DFT results

BEEF-vdW run on YPt2GaSi (P4/nmm, #129), (100) surface plane, thickness t = 4.1 Å finished: work function = 4.2 eV
vdW-DF2 run on Co2PdNi (P-6m2, #187), (11-20) surface plane, thickness t = 3.8 Å finished: work function = 4.6 eV